gas-phase electron-impact dissociative ionization e + Si(CF3)Cl2 → Si(CF3)Cl⁺ + Cl + 2e / B2GP-PLYP-D3(BJ)//ωB97X-D3(BJ) (remark: not checked against measurements) / thermochemical onset at 0 K: 12.70 eV
polar o-Hf0.5Zr0.5O2 with 12.5% of the cations replaced by Sm and 3.12% of the O sites left vacant as compensation, zero stress, one Hf14Zr14Sm4O62 special quasirandom structure (SQS) / r²SCAN+rVV10 (remark: not checked against measurements; the polar phase is strongly distorted) / average high-frequency dielectric constant ε∞: 4.79
amorphous InGaZnO4 of low density (4.75 g/cm³), O atom (neighbours Zn at 1.92 Å (which has 4 O), In at 2.09 Å (4 O), In at 2.45 Å (6 O), In at 2.48 Å (5 O); 2.73 Å from the defect) at an O vacancy (charge +2; the missing O was bonded to 2 In and 1 Zn; nearest metals In at 2.2 Å, Zn at 2.3 Å, In at 2.4 Å, Ga at 3.2 Å and In at 3.5 Å) / LAK with a full core hole on r²SCAN geometries (remark: such values missed their lab check; a learned potential made the glass; includes a lasting rearrangement of the glass) / change in oxygen K-edge X-ray absorption onset energy from that of the same atom without the defect: -1.25 eV / ΔE_centroid (O K-edge XAS, relative to the same atom without the defect): 0.03 eV
gas-phase reaction TeH(NEt2) → Te + HNEt2 / ωB97M(2)//PBE0-D3(BJ) (remark: not checked against measurements; the products need a change of spin) / ΔH‡_298K for a single step: 131.7 kJ mol⁻¹
Na on Ti's site in amorphous TiSi, mean over sites / RPBE on r²SCAN geometries (remark: not checked against measurements; a learned potential made the glass; only 2 sites gave a value; sites were chosen for an easy hop of the host's atom) / activation barrier for a jump into an adjacent vacant Ti site: 0.35 eV
ZnO, vacancy-Ga pair (V(Zn)–Ga(Zn)), charge +1, spin 1, about Cs symmetry, nucleus: O with 4 Zn at 1.96 to 1.98 Å, 3.02 Å from the atom with the most spin, mean of 2 alike / DFT-HSE06 / smallest-magnitude principal value of the ¹⁷O hyperfine tensor: 0.84 MHz / principal component of A(¹⁷O) with the second-largest magnitude: 0.88 MHz / largest-magnitude principal value of the ¹⁷O hyperfine tensor: -7.29 MHz / core-polarization contribution to the ¹⁷O isotropic hyperfine coupling constant: 2.24 MHz
Gd-substituted wurtzite Ga0.75Sc0.25N (4.17% cation-site substitution), zero stress, one Ga34Sc12Gd2N48 special quasirandom structure (SQS) / DFT-HSE06 (remark: not checked against measurements) / clamped static relative permittivity perpendicular to the c axis: 10.35 / static dielectric tensor component ε33 at fixed strain: 12.70
Os (space group P63/mmc) / DFT-r2SCAN (remark: not checked against measurements) / Os s-state weight in the summed PDOS at EF: 2 % / Os p-orbital share of the PDOS at EF: 4 % / Os d-state weight in the summed PDOS at EF: 93 %
ZrO2 in the tetragonal P42/nmc phase with 3.12% gadolinium and 3.12% niobium substitution on the cation sublattice, zero stress, one Zr30GdNbO64 special quasirandom structure (SQS) / DFT-r2SCAN (remark: not checked against measurements) / average high-frequency dielectric constant ε∞: 5.08
diamond cubic Si (space group Fd-3m), Au on Si's site next to N on Si's site, charge +1, Cs symmetry, local vibrational mode: the highest of 2 / HSE06 at r²SCAN's lattice / harmonic wavenumber for a supercell of 64 lattice sites with single-k-point sampling: 656 cm^-1
pseudomorphic In0.5Al0.5As/In0.5Ga0.5As(001), As atom (bonded to 2 Al at 2.48 Å and 2 In at 2.62 Å; 2.2 Å into the In0.5Al0.5As from the interface) in a stack / PBEsol ΔSCF on HSE06 geometries (remark: atoms' shifts narrowly missed their lab check; one small model of the interface; the alloy is an ordered stand-in; includes this model's interface dipole) / As 3d BE shift (reference: mean peak position inside the In0.5Ga0.5As): -0.05 eV / initial-state component of the arsenic 3d chemical shift from the mean peak position inside the In0.5Ga0.5As: -0.17 eV / final-state contribution to the As 3d core-level shift relative to the mean line inside the In0.5Ga0.5As: 0.12 eV
In2 cluster adsorbed on graphene, lowest-lying isomer found, unreacted with the support / rev-vdW-DF2 (remark: the same calculation in r2SCAN+rVV10 missed its lab check) / binding energy per atom relative to isolated adatoms (positive = bound): 0.15 eV / dissociation energy for loss of one atom as an isolated adatom: 0.30 eV / E_bind per atom, free-atom reference (positive = stable): 1.05 eV
rearranged form of bare β-Ga2O3(010), after adsorbing 5.1 HF per nm², removal of one surface atom as H2O(g), 1.37 nm² cell / r²SCAN+rVV10 (remark: not checked against measurements; a rebuilt layer, which a real surface needn't reach; an upper bound) / energy required for removal at the least strongly held site found, any ligands being taken from the surface: 2.78 eV
monoclinic HfO2 (space group P21/c), Au on Hf's site, charge -2, spin 1/2, about C1 symmetry, nucleus: O with 2 Hf at 1.98 to 2.10 Å and 1 Au at 2.06 Å, 2.06 Å from the atom with the most spin / r²SCAN on HSE06 geometries (remark: in a test radical the isotropic part was over 25% off the all-electron value) / ¹⁷O isotropic hyperfine coupling constant: -62.3 MHz / electron–nuclear dipolar coupling constant T for ¹⁷O (A∥ = A_iso + 2T): -15.6 MHz
gaseous GeH2(OMe2), name: (dimethyl ether)dihydridogermanium / B2GP-PLYP-D3(BJ)//ωB97X-D3(BJ) (remark: not checked against measurements) / vertical IP: 8.01 eV / adiabatic IP: 7.23 eV / electron affinity (adiabatic, anion in loosely held pieces): 0.51 eV / vertical detachment energy of the anion (weakly bound fragments): 1.24 eV
single gas-phase pair of neutral H and Sr atoms, lowest potential curve found, separated-atom asymptote set to zero / scalar-relativistic CCSD(T) (remark: not checked against measurements; less sure, as one determinant describes the pair poorly) / pair potential V(r) at r = 0.8 Å: 26.99 eV